{"compound": "cyclo[CH(CH2CH3)CH2CH2CH2CH2CH2]_ads → cyclo[C(CH2CH3)CH2CH2CH2CH2CH2]_ads + H_ads at the ruthenium (10-11) surface", "method": "rev-vdW-DF2", "C-H separation at the saddle point for the dissociating bond [Å]": 1.58, "ν‡ (magnitude of the imaginary frequency, fixed slab) [cm^-1]": 898, "net Bader charge of the adsorbate at the transition state [e]": -0.12, "ZPE difference between transition state and initial state [eV]": -0.16}
{"compound": "cyclo[CH(O)CHCHCHCHCH]* + O* → cyclo[CCHCH(O)CHCHCH]* + OH* on Rh(211)", "method": "rev-vdW-DF2", "C-H separation at the saddle point for the dissociating bond [Å]": 1.42, "TS H···O distance (bond formation) [Å]": 1.21, "ν‡ (magnitude of the imaginary frequency, fixed slab) [cm^-1]": 1361, "net Bader charge of the adsorbate at the transition state [e]": -1.19, "ZPE difference between transition state and initial state [eV]": -0.17}
{"compound": "EtCp* → cyclo[C(CHCH3)CHCHCHCH]* + H* on Ir(211)", "method": "rev-vdW-DF2", "remark": "the barrier may be too low, as DFT didn't follow the whole path", "C-H separation at the saddle point for the dissociating bond [Å]": 1.72, "ν‡ (magnitude of the imaginary frequency, fixed slab) [cm^-1]": 175, "net Bader charge of the adsorbate at the transition state [e]": -0.04, "ZPE difference between transition state and initial state [eV]": -0.15}
{"compound": "reaction Mo(PhEt)2* → Mo(cyclo[C(CHCH3)CHCHCHCHCH])(PhEt)* + H* on Mo(110)", "system": "PhEt: ethylbenzene", "method": "rev-vdW-DF2", "C-H separation at the saddle point for the dissociating bond [Å]": 1.47, "ν‡ (magnitude of the imaginary frequency, fixed slab) [cm^-1]": 894, "net Bader charge of the adsorbate at the transition state [e]": -0.79, "ZPE difference between transition state and initial state [eV]": -0.14}
{"compound": "CH3CH2CH2C_ads → CH3CH2CHC_ads + H_ads on silicon-terminated CoSi2(111)", "method": "rev-vdW-DF2", "C-H separation at the saddle point for the dissociating bond [Å]": 1.61, "ν‡ (magnitude of the imaginary frequency, fixed slab) [cm^-1]": 1001, "net Bader charge of the adsorbate at the transition state [e]": -1.13, "ZPE difference between transition state and initial state [eV]": -0.17}
{"compound": "CH3C(CH2)C(CH2)CH2_ads → CH3C(CH)C(CH2)CH2_ads + H_ads on aluminum-terminated RuAl(100)", "method": "rev-vdW-DF2", "C-H separation at the saddle point for the dissociating bond [Å]": 1.53, "ν‡ (magnitude of the imaginary frequency, fixed slab) [cm^-1]": 841, "net Bader charge of the adsorbate at the transition state [e]": -2.28, "ZPE difference between transition state and initial state [eV]": -0.18}
{"compound": "the reaction C2H5* + O* → C2H4* + OH* on W(110)", "method": "rev-vdW-DF2", "C-H separation at the saddle point for the dissociating bond [Å]": 1.66, "TS H···O distance (bond formation) [Å]": 1.18, "ν‡ (magnitude of the imaginary frequency, fixed slab) [cm^-1]": 1126, "net Bader charge of the adsorbate at the transition state [e]": -1.52, "ZPE difference between transition state and initial state [eV]": -0.17}
{"compound": "conversion of adsorbed CH3N(CH3)CH2C(CH2)O and adsorbed oxygen into adsorbed CH3N(CH3)CHC(CH2)O and adsorbed OH on Cu(111)", "method": "rev-vdW-DF2", "C-H separation at the saddle point for the dissociating bond [Å]": 1.43, "TS H···O distance (bond formation) [Å]": 1.19, "ν‡ (magnitude of the imaginary frequency, fixed slab) [cm^-1]": 1253, "net Bader charge of the adsorbate at the transition state [e]": -1.34, "ZPE difference between transition state and initial state [eV]": -0.18}